Calculations on a Nb-for-Al substitution in delafossite AlAgO<sub>2</sub> (space group No. 166) (1 in 13) with PET-MAD-S 1.6+D3(BJ) (machine-learned potential) yield a substitutional energy of 2.40 eV.
Calculations on Ir<sub>5</sub>Ru<sub>4</sub> (space group No. 139) with PET-OMAD-S (machine-learned potential) yield an atomic volume of 13.7 A^3/atom.
Calculations on a (001)-oriented Mo<sub>2</sub>V surface (space group No. 139) (13.8 Å film) with MVS yield an electron work function of 3.91 eV.
Calculations on GaNa<sub>5</sub>Ge<sub>2</sub> (space group No. 11) with WC yield a calculated E<sub>g</sub> of 0.00 eV.
With r2SCAN+SOC, we obtain for an As substitutional on S in a sheet of ordered ReS0.5Se0.5Te (1 out of 6) (remark: doubtful: it includes the strain energy of another functional's geometry) a substitutional energy of 1.35 eV.
With DFT-r2SCAN, we obtain for ZrTi3N4 (space group I4/mmm) an electronic density of states near the Fermi level (within about 0.2 eV) of 0.415 states/eV per atom.
Calculations on an As-for-O substitution (site 1 of 4) in Sn<sub>2</sub>Sr<sub>3</sub>O<sub>7</sub> (space group No. 63) (1 in 28) with DFT-r2SCAN yield a cell parameter a of 20.89 angstrom, a b of 5.879 angstrom, a c of 5.759 angstrom, an average distance from the dopant site to its 2 nearest neighbors of 2.456 angstrom and a relative change in volume per atom of 3.781 %.
With DFT-PBEsol, we obtain for the (11-20) surface of Ba2Pd6CuP (space group R-3m) (6.8 Å film) a surface energy of 0.95 J/m2.
Calculations on a neutral Cu vacancy in Mg4Au3Cu (space group R-3m) (32-atom cell) with DFT-HSE06 yield an electronic density of states near the Fermi level (within about 0.4 eV) of 0.244 states/eV per atom.
With DFT (LDA), we obtain for a (110)-oriented Zn<sub>2</sub>TiMg surface (space group No. 225) (11.1 Å film) (remark: doubtful: it includes the strain energy of another functional's geometry) a surface energy of 1.46 J/m2.
Calculations on a Si-for-Ga substitution in GaRh<sub>4</sub>Sc<sub>3</sub> (space group No. 166) (1 in 4) with r2SCAN+rVV10 (remark: doubtful: it includes the strain energy of another functional's geometry) yield a substitutional energy of 0.14 eV.
Calculations on Bi<sub>7</sub>Hf<sub>4</sub>Sb (space group No. 121) with OFR2 yield an atomic volume of 25.9 A^3/atom.